Calculated properties

According to HSE06, interstitial Ca in beta-Si3N4 (space group P63/m) (in the lowest form on its migration path) (remark: not checked against measurements) has a lowest principal value of the defect elastic dipole, q = +2, Fermi energy at the valence-band maximum (expansion positive) of -2.9 eV, an intermediate principal component of the defect elastic dipole in charge state +2, Fermi energy at the valence-band maximum, positive for a defect that expands the host of 11.8 eV and a highest principal component of the elastic dipole tensor, P_max (charge state +2, Fermi level at the valence band maximum, positive for expansion of the host) of 11.8 eV.
According to r²SCAN, the Σ89 (850)[001] symmetric tilt grain boundary in fcc Cu (remark: this method missed its lab check) has a GB energy of 0.908 J m-2 and an excess volume per area, ΔV/A of 0.27 Å.
According to HISS, the point defect O_i in InGaZnO4 (indium gallium zinc oxide) (space group P2/m) (cation-ordered structure, total magnetic moment 1 μB for q = -1 and 0 μB for q = -2) (remark: one charge is never the lowest (negative U); this method missed its lab check) has a double acceptor level (2−/−) above Ev of 2.78 eV and a double acceptor level (2−/−) below Ec of 1.27 eV.
According to ωB97X-D3(BJ), gaseous SbH2Ph (name: dihydrido(phenyl)antimony) has a q_Hirshfeld(Sb) of 0.21 e, a partial charge (Hirshfeld) per terminal H on the central Sb of -0.06 e and a Hirshfeld charge on the phenyl ligand of -0.09 e.
According to r²SCAN, an O vacancy decorated with 2 Cl near the interface of amorphous SiO2 on amorphous InGaZnO4 (model no. 2) (1.2 Å deep in a-InGaZnO4, measured from interface 1) (remark: one site in one model; the defect moves or rebonds away from this site; a nearby site is lower; a lower structure may be missing; includes a wider rearrangement of the stack; not checked against measurements) has a binding energy against dissociation into 2 free Cl atoms (positive = bound), with charge +2 conserved of 3.82 eV, a binding energy of 2 Cl relative to free atoms (positive = bound), with the Fermi level at the valence band maximum of amorphous InGaZnO4 of 3.82 eV, an EB (positive = exothermic binding) from 2 atomic Cl, midgap EF in a-InGaZnO4 of 4.44 eV and an Eb relative to 2 free Cl atoms (positive if bound), EF at the CBM of a-InGaZnO4 of 5.95 eV.
According to ωB97X-D3(BJ), gaseous GeH3(NCO) (name: (isocyanato)germane) has an E_ZPE of 1.015 eV and an ω_max (harmonic) of 2367 cm-1.
According to PBEsol at r2SCAN's lattice, the point defect Si_Hf in hafnon (hafnium orthosilicate) (charge -1, C1 symmetry, atom: the defect's Si, with 3 O as neighbours) has an Einstein frequency along the stiffest axis (all other atoms fixed) of 361 cm-1.
At the r2SCAN + transition-state theory with r2SCAN vibrations level, Ta2Si (space group I4/mcm) (stoichiometric crystal) (remark: this method missed its lab check on diffusion in compounds; a lower path may exist) shows a local Arrhenius slope −kB ∂ln D/∂(1/T) at 300 °C for net-transport, non-tracer D of Si along c of 4.14 eV, a log10 of the mass-transport (non-tracer) diffusion coefficient of Si along the c axis in cm²/s at 100 °C of -56.2, a log10 of the mass-transport (non-tracer) diffusion coefficient of Si along the c axis in cm²/s at 300 °C of -36.7, a log10 of the mass-transport (non-tracer) diffusion coefficient of Si along the c axis in cm²/s at 400 °C of -31.3, a c-axis diffusion prefactor D0 for net mass transport of Si (non-tracer) of 0.4 cm²/s and a ΔV* for Si diffusion ∥ c (net transport, not tracer) of 0.46 atomic volumes.
According to ωB97M-V without VV10//ωB97X-D3(BJ), gaseous ZrF(NMe2)2 (name: bis(dimethylamido)fluorozirconium) (remark: not checked against measurements) has an α_iso (static, electronic) of 18.8 Å³.
At the r2SCAN+rVV10 level, WF6 on W(110) precovered with 0.5 ML O in threefold hollow sites, (2×1) cell (adsorbed as the whole molecule, 0.88 per square nanometre) shows a shortest bond length between an F atom of the adsorbate and an W atom of the surface of 2.14 Å, a shortest bond length between an W atom of the adsorbate and an O atom of the surface of 2.02 Å and a largest change in W-F bond length on adsorption of 0.264 Å.
At the r2SCAN ΔSCF on r2SCAN+rVV10 geometries level, an O atom (bonded to C, and to Ti of the surface; one of 2 alike) of intact adsorbed W(CO)6 on clean C54-TiSi2(001) slab (surface coverage 0.64 nm⁻²) (remark: its lab check passed, but had no case like this; the thin slab distorts; the surface is metastable, as it has a lower form; at best metastable, as a reacted form is lower) shows an O 1s binding energy (referenced to the Fermi level, calibrated to one measured line) of 530.25 eV.
According to r2SCAN-D4//ωB97X-D3(BJ), the gas-phase bond fission of BBrI2 yielding BBrI + I (remark: not checked against measurements) has a dissociation energy at 0 K of 3.22 eV.